We ran PBE0-D3(BJ)//ωB97X-D3(BJ) on the gas-phase protolysis SiCl(CH3)3 + CH3C(O)OH → SiCl(CH3)2(OC(CH3)(O)) + CH4 (remark: the same calculation in ωB97M-V missed its lab check on activation energies) and found that its enthalpy barrier at 298 K with respect to the free reactants on the singlet potential energy surface is 135.3 kJ/mol.